Computed values

Sc4CoCu2Al (R-3m) was studied in r2SCAN, where its local magnetic moment on Co equals 1.21 μB and its local magnetic moment on Cu equals -0.03 μB.

Within r2SCAN, Ce2ThN3 (P-3m1) is found to have a local magnetic moment on Ce of 0.69 μB.

Within r2SCAN, YMg14Mn (P-6m2, no. 187) is found to have a local magnetic moment on Y of 0.15 μB and a local magnetic moment on Mn of 4.38 μB.

Within r2SCAN+U, KNa2VF6 (P21/c, no. 14) is found to have a local magnetic moment on V of 1.53 μB.

Ba2InBiAs (P21/m) was studied in r2SCAN+rVV10, where its local magnetic moment on In equals 0.03 μB.

Within r2SCAN+U, CuNiRhF6 (P42nm) is found to have a local magnetic moment on Cu of 0.34 μB, a local magnetic moment on Ni of 1.73 μB and a local magnetic moment on Rh of -0.27 μB.

K2EuIO6 (Fm-3m, no. 225) was studied in r2SCAN, where its local magnetic moment on Eu equals 5.93 μB.

Li3CrO4 (Pc) was studied in r2SCAN+U, where its local magnetic moment on Cr equals 0.79 μB.

Within r2SCAN, YTiMnSi2 (I-4m2) is found to have a local magnetic moment on Y of -0.10 μB, a local magnetic moment on Ti of -0.72 μB, a local magnetic moment on Mn of 3.00 μB and a local magnetic moment on Si of -0.04 μB.

Within r2SCAN, MnFe2Pt9 (P4/mmm) is found to have a local magnetic moment on Mn of 4.10 μB and a local magnetic moment on Fe of 3.57 μB.

Rb2LiGdF6 (Fm-3m, no. 225) was studied in r2SCAN, where its local magnetic moment on Gd equals 6.83 μB.

Within r2SCAN, BaNiTiS3 (Cmcm, no. 63) is found to have a local magnetic moment on Ni of -0.13 μB and a local magnetic moment on Ti of 0.21 μB.

KNaGdTaO5 (P4/nmm) was studied in r2SCAN, where its local magnetic moment on Gd equals 6.90 μB.

Within r2SCAN+rVV10, MnTeI (Pmmn, no. 59) is found to have a local magnetic moment on Mn of 4.11 μB and a local magnetic moment on Te of -0.19 μB.

MnPd6Ga5 (Cmmm, no. 65) was studied in r2SCAN, where its local magnetic moment on Mn equals 4.17 μB.

Rb3TiF6 (P-1, no. 2) was studied in r2SCAN+U, where its local magnetic moment on Ti equals 0.72 μB.

FeNi4Zn (C2/m) was studied in r2SCAN, where its local magnetic moment on Fe equals 3.05 μB.

Within r2SCAN, Co3Ga (Pmmn, no. 59) is found to have a local magnetic moment on Ga of -0.06 μB.

Within r2SCAN, Sr2RhPuO6 (P21/c, no. 14) is found to have a local magnetic moment on Rh of -0.06 μB and a local magnetic moment on Pu of 2.84 μB.

Within r2SCAN+U+rVV10, KPbCo2Cl8 (R-3) is found to have a local magnetic moment on Pb of 0.06 μB and a local magnetic moment on Co of 2.61 μB.

Within r2SCAN, YbIrSb (Pnma, no. 62) is found to have a local magnetic moment on Yb of 0.28 μB.

Within r2SCAN, Sc6CoBi2 (P-62m) is found to have a local magnetic moment on Co of 1.10 μB.

Within r2SCAN, YbYGe2O7 (C2, no. 5) is found to have a local magnetic moment on Yb of 0.95 μB.

Within r2SCAN, Ba2Ti2Fe2As4O (I4/mmm, no. 139) is found to have a local magnetic moment on Ti of 0.38 μB.